First-principles data

crystal, space group, case, theory, remark, result
CrZn6, I4/mmm, "Li substituting for Zn (site 1 of 2), 1 in 24", DFT-PBEsol, -, electronic DOS in a window of about ±0.4 eV centered on the Fermi energy 0.453 states/eV per atom; spin polarisation in the vicinity of the Fermi level -11.26 %; total spin moment per cell 1.56 μ_B; highest spin magnetic moment among all atomic sites 2.164 μ_B
AlFe₂, #164, "(0001) surface plane, 5.1 Å slab", DFT (LDA), doubtful, work function Φ 4.10 eV
Ti4Ni2P3, Amm2, "neutral Ti vacancy (site 3 of 3), 36-atom cell, from the pure elements", DFT (LDA), doubtful: it includes the strain energy of another functional's geometry, formation enthalpy 3.18 eV
Cr₃TaS₈, #166, "neutral sulfur vacancy (VS) (next to 3 Cr), supercell of 24 atoms", DFT (r2SCAN), -, average displacement of first-nearest-neighbor atoms away from the defect site 0.162 Å; greatest distance moved by any host atom 0.203 Å